{"compound": "orthorhombic Pt5Cu6Zn", "space_group": "Immm", "method": "r2SCAN", "mean Bader charge (Pt) [e]": -0.50, "mean Bader charge (Cu) [e]": 0.33, "mean Bader charge (Zn) [e]": 0.52}
{"compound": "triclinic C17H10ClN3O2", "space_group": "P-1", "method": "r²SCAN+rVV10", "mean Bader charge (C) [e]": 0.20, "mean Bader charge (H) [e]": 0.09, "mean Bader charge (O) [e]": -1.19, "mean Bader charge (N) [e]": -0.54, "mean Bader charge (Cl) [e]": -0.26}
{"compound": "monoclinic SrNiRu2O8", "space_group": "C2/m", "method": "r²SCAN+U", "mean Bader charge (Sr) [e]": 1.71, "mean Bader charge (Ni) [e]": 1.42, "mean Bader charge (Ru) [e]": 2.12, "mean Bader charge (O) [e]": -0.92}
{"compound": "CsMnICl6", "space_group": "C2", "method": "r²SCAN+U+rVV10", "mean Bader charge (Cs) [e]": 0.88, "mean Bader charge (Mn) [e]": 1.59, "mean Bader charge (I) [e]": 0.76, "mean Bader charge (Cl) [e]": -0.54}
{"compound": "AlRhSe3", "space_group": "Pnma", "method": "r2SCAN", "mean Bader charge (Al) [e]": 2.21, "mean Bader charge (Rh) [e]": 0.38, "mean Bader charge (Se) [e]": -0.86}
{"compound": "orthorhombic Cs3TaS4", "space_group": "Pnma", "method": "r²SCAN+rVV10", "mean Bader charge (Cs) [e]": 0.82, "mean Bader charge (Ta) [e]": 2.05, "mean Bader charge (S) [e]": -1.13}
{"compound": "tetragonal Y2MnIr4Ga3", "space_group": "P-4m2", "method": "r2SCAN", "mean Bader charge (Y) [e]": 1.86, "mean Bader charge (Mn) [e]": 0.71, "mean Bader charge (Ir) [e]": -1.41, "mean Bader charge (Ga) [e]": 0.40}
{"compound": "tetragonal Zr3C2N", "space_group": "I4/mmm", "method": "r2SCAN", "mean Bader charge (Zr) [e]": 2.02, "mean Bader charge (C) [e]": -2.08, "mean Bader charge (N) [e]": -1.90}